{"compound": "freestanding (001)-oriented monoclinic Hf0.5Zr0.5O2 (P21/c) thin film with a thickness of 6 cation layers", "system": "Hf and Zr in alternate planes, 2×1 cell, bare, doped with 2 N for O and 1 O vacancy per 53 Å² cell, dopants in the middle layers", "method": "LDA on r2SCAN+rVV10 geometries", "remark": "not checked against measurements; the doped film is only metastable; its sign can depend on which middle layer the dopants took", "Δ(ΔE_vac) on doping (higher minus lower vacuum-level face of the undoped film) [eV]": 0.27}